Calculated properties

monoclinic AlNbO4 (C2/m), (100) surface, 17.5 Å film by GGA-PBE → VBM depth below vacuum 7.59 eV
SiC (C2/m), (100) surface, 19.9 Å film by r2SCAN meta-GGA → VBM depth below vacuum 4.20 eV; vs measured: SiC (cubic, F-43m): ionisation energy 7 eV (photoemission threshold)
ScIn2Cu3O6 (C2/m) by MACE-MPA-0+D3(BJ) (machine-learned potential) → modulus of rigidity (Hill average) 33.11 GPa, Hill Young's modulus EH 91.41 GPa, highest Γ-point phonon frequency of the simulation cell 633.8 cm⁻¹, mixing energy relative to ScCuO2 and InCuO2 in the R-3m structure 23.15 meV per atom, Poisson's ratio (Voigt–Reuss–Hill average) 0.380, isotropic aggregate VP 5.498 km/s
ordered SrZr0.5Ti0.5O3 (Fm-3m) by GGA-PBEsol → highest Γ-point phonon frequency of the simulation cell 843.7 cm⁻¹